Simulation summary

- amorphous InGaZnO₄ quenched at 3 K/ps, O atom (bonded to 1 In, 2 Ga and 1 Zn at 1.93 to 2.40 Å), quenched sample no. 4, free of defects: HSE06 on r²SCAN geometries (remark: such values missed their lab check; a learned potential made the glass) ¹⁷O C_Q -2.76 MHz